r²SCAN+rVV10 gives Si(OEt)4 adsorbed on bare monoclinic HfO2(001) (associative (non-dissociative) adsorption at 0.95 nm⁻²) (remark: partly dissociated, with a bond stretched by over 18%; the surface is metastable, as it has a lower form; at best metastable, as a reacted form is lower in r2SCAN+rVV10) a shortest bond from adsorbate O to surface Hf of 2.15 Å, a shortest bond from adsorbate Si to surface O of 1.65 Å, a largest change in Si-O bond length on adsorption of 0.326 Å and a largest change in C-O bond length on adsorption of 0.043 Å.